Task: estimate the linear response in PBEsol result for NbSiAs (P4/nmm).
Answer: electron-phonon coupling constant λ 0.17

Task: estimate the linear response in PBEsol result for Ti2MoB2 (Cmmm).
Answer: electron-phonon coupling constant λ 0.42

Task: estimate the linear response in r2SCAN result for InTaS2 (P-6m2).
Answer: electron-phonon coupling constant λ 0.56

Q: What does linear response in PBEsol give for the Th-Ag-Tl-Pb compound Th2Ag2TlPb (P3m1)?
A: The electron-phonon coupling constant λ is 0.40.

Task: estimate the linear response in PBEsol result for strontium palladium carbide (SrPdC3) (P6/mmm).
Answer: electron-phonon coupling constant λ 0.37

Q: What does linear response in r2SCAN give for palladium silver hydride (Pd2AgH2) (P-3m1)?
A: The electron-phonon coupling constant λ is 0.48.

Q: What does linear response in PBEsol give for the Lu-Au compound LuAu4 (I4/m)?
A: The electron-phonon coupling constant λ is 0.21.

Q: What does linear response in PBEsol give for lutetium scandium sulfide (LuScS2) (R-3m)?
A: The electron-phonon coupling constant λ is 0.74.

Q: What does linear response in PBEsol give for rhodium iridium hydride (Rh2IrH) (P-3m1)?
A: The electron-phonon coupling constant λ is 0.42.

Task: estimate the linear response in PBEsol result for the Li-Nb-Ru compound LiNbRu2 (Fm-3m).
Answer: electron-phonon coupling constant λ 0.82

Task: estimate the linear response in PBEsol result for ScPd2Be2Al (Cmmm).
Answer: electron-phonon coupling constant λ 0.61

Task: estimate the linear response in PBEsol result for AlB2-type ZrB2.
Answer: electron-phonon coupling constant λ 0.11

Q: What does linear response in PBEsol give for the Ag-Ga compound AgGa (R-3m)?
A: The electron-phonon coupling constant λ is 0.68.

Q: What does linear response in PBEsol give for scandium thallium carbide (Sc2Tl2C) (P-3m1)?
A: The electron-phonon coupling constant λ is 0.29.

Q: What does linear response in PBEsol give for PbAs (Fm-3m)?
A: The electron-phonon coupling constant λ is 0.61.

Q: What does linear response in PBEsol give for KHg2 (Imma)?
A: The electron-phonon coupling constant λ is 0.80.